Calculated properties

When ferroelectric orthorhombic ZrO$_{2}$ ((010) biaxial strain, ε = -3%) is calculated with PBEsol, the reciprocal of the direction-averaged inverse hole effective mass is 2.381 m₀, the elastic strain energy is 25.43 meV atom⁻¹ and the mean in-plane stress σ$_{∥}$ (positive = tensile) is -11.75 GPa.

When Cd3Zn2Te5 (R3m) is calculated with PBEsol, the reciprocal of the direction-averaged inverse hole effective mass is 0.166 m₀.

When LiICl$_{2}$ (P6$_{3}$/mmc) is calculated with PBEsol, the reciprocal of the direction-averaged inverse hole effective mass is 0.882 m₀.

We ran optB88-vdW on hexagonal Be$_{3}$N$_{2}$ ((0001) biaxial strain, ε = -1.5%) and found that its reciprocal of the direction-averaged inverse hole effective mass is 0.826 m₀, its elastic strain energy is 5.933 meV atom⁻¹ and its mean in-plane stress σ$_{∥}$ (positive = tensile) is -9.282 GPa.

When Cd$_{2}$MgWO$_{6}$ (P2$_{1}$/c) is calculated with r²SCAN, the reciprocal of the direction-averaged inverse hole effective mass is 3.654 m₀ and the median optical transition energy is 6.027 eV.

We ran r²SCAN on orthorhombic LaLuO$_{3}$ ((100) biaxial strain, ε$_{∥}$ = -3.6%, ε$_{⊥}$ = 0) and found that its reciprocal of the direction-averaged inverse hole effective mass is 1.190 m₀, its elastic strain energy is 46.40 meV atom⁻¹ and its mean in-plane stress σ$_{∥}$ (positive = tensile) is -14.49 GPa.

We ran LDA on Li$_{2}$InScSSe$_{3}$ (P1) and found that its reciprocal of the direction-averaged inverse hole effective mass is 1.078 m₀.

We ran GLLB-SC on Ba$_{2}$CdS$_{3}$ (P$\bar{3}$m1) (remark: doubtful) and found that its reciprocal of the direction-averaged inverse hole effective mass is 0.940 m₀.